[PBEsol ΔSCF on r²SCAN+rVV10 geometries] bare Si(100), with buckled dimers (p(2×2)), surface Si atom (bonded to H and 3 Si; 0.3 Å below the adsorbate-free surface's top heavy atom) beside reacted CF3COOH (split into C2F3O2 (on Si) and H (on Si)), coverage 0.85 per nm² (remark: other products may be lower): BE(Si 2p3/2) relative to E_vac of the surface prior to adsorption (single-line experimental calibration) = 104.39 eV, Si 2p3/2 relative binding energy (substrate line set to zero) = 0.05 eV